MoWTaSi$_6$(110) surface [I4mm, No. 107], 6.8-Å-thick slab by rev-vdW-DF2 -> work function Φ 4.5 eV
VTi$_2$Si$_2$(100) surface [P4/mbm, No. 127], 12.9-Å-thick slab by vdW-DF2 -> work function Φ 4.4 eV
PtCaGe(10$\bar{1}$0) surface [P$\bar{6}$2m, No. 189], 6.1-Å-thick slab by PBEsol -> work function Φ 2.6 eV
Al$_4$RuMo(100) surface [Cmmm, No. 65], 6.8-Å-thick slab by PBEsol -> work function Φ 4.4 eV
W$_7$V$_2$(10$\bar{1}$0) surface [P$\bar{3}$m1, No. 164], 11.4-Å-thick slab by HSE06 -> work function Φ 4.2 eV
Cu$_7$Rh$_3$(110) surface [C2/m, No. 12], 7.0-Å-thick slab by HISS -> work function Φ 4.6 eV
Cu$_6$La$_2$P$_3$(10$\bar{1}$0) surface [P$\bar{6}$2m, No. 189], 6.2-Å-thick slab by LDA -> work function Φ 3.1 eV
GaPtTi(11$\bar{2}$0) surface [P6$_3$/mmc, No. 194], 8.7-Å-thick slab by PBEsol -> work function Φ 4.9 eV
CsCl-type AuSc(110) surface, 14.2-Å-thick slab by HSEsol -> work function Φ 3.8 eV
AlFe$_2$Si(110) surface [P4/mmm, No. 123], 7.9-Å-thick slab by LDA -> work function Φ 4.9 eV
In$_2$ZnPd$_3$(101) surface [P4/mmm, No. 123], 9.0-Å-thick slab by HSE06 -> work function Φ 4.2 eV
NiAu2Sn4 [C2/m], (001) surface, 17.3 Å film by PBEsol -> work function Φ 4.5 eV
IrZr$_2$P(001) surface [P2$_1$/m, No. 11], 21.2-Å-thick slab by BEEF-vdW -> work function Φ 2.7 eV
barium vanadium trisulfide(110) surface [Cmc2$_1$, No. 36], 11.5-Å-thick slab by PBEsol -> work function Φ 3.4 eV
Rh$_3$Cr$_2$(101) surface [I4/mmm, No. 139], 7.8-Å-thick slab by r2SCAN (remark: doubtful) -> work function Φ 4.3 eV
Hf6Si2P [P-62m], (10-10) surface, 6.2 Å film by SOGGA -> work function Φ 4.0 eV
SrPd2Sb [Pnma], (100) surface, 11.6 Å film by HISS+SOC -> work function Φ 4.2 eV
ScCa$_2$O$_3$, (001) thin film, roughly 10 Å in thickness, corresponding to a {110} face of the cubic parent by r2SCAN -> work function Φ 3.4 eV
AlAg$_2$La$_8$(110) surface [C2/m, No. 12], 9.8-Å-thick slab by HSE06 -> work function Φ 2.7 eV
Ir3PtAl4 [P4/mmm], (110) surface, 6.2 Å film by r2SCAN -> work function Φ 5.0 eV
Al$_2$Ta$_3$(100) surface [P4/mbm, No. 127], 6.9-Å-thick slab by LDA -> work function Φ 4.5 eV
La$_2$MgP$_2$, (100) thin film, approximately 12 Å thick, indexed in the ordered unit cell, with Sc on the outermost La sites by PBEsol -> work function Φ 3.4 eV
Zn$_2$AuMn(100) surface [I$\bar{4}$m2, No. 119], 8.0-Å-thick slab by vdW-DF2 -> work function Φ 4.1 eV
WTa$_2$(10$\bar{1}$1) surface [P$\bar{3}$m1, No. 164], 9.2-Å-thick slab by r2SCAN -> work function Φ 3.4 eV